DFT results

Q: What does DFT (r2SCAN) give for interstitial Br (Br_i) diffusion in c-BAs (path: the lowest for long-range travel, charge +1) (remark: a rival form or path lies close; an unconfirmed saddle; not checked against measurements)?
A: The activation energy for migration under hydrostatic strain, volume change -1.5% is 1.127 eV, the activation energy for migration under hydrostatic strain, volume change +1.5% is 1.102 eV, the minimum hopping barrier among orientations at ε_biaxial = -2% in the (001) plane is 0.705 eV, the minimum hopping barrier among orientations at ε_biaxial = +2% in the (001) plane is 0.900 eV, the lowest migration barrier over all orientations with uniaxial stress along [110] giving -1% strain is 1.150 eV and the lowest migration barrier over all orientations with uniaxial stress along [110] giving +1% strain is 1.193 eV.

Q: What does DFT (r2SCAN) give for Be migration by the interstitial mechanism in zinc-blende GaAs (space group F-43m) (path: the lowest for long-range travel, charge +2) (remark: this method missed its lab check)?
A: The activation energy for migration under hydrostatic strain, volume change -1.5% is 0.732 eV, the activation energy for migration under hydrostatic strain, volume change +1.5% is 0.742 eV, the minimum hopping barrier among orientations at ε_biaxial = -2% in the (001) plane is 0.709 eV, the lowest migration barrier over all orientations with uniaxial stress along [110] giving -1% strain is 0.720 eV and the lowest migration barrier over all orientations with uniaxial stress along [110] giving +1% strain is 0.717 eV.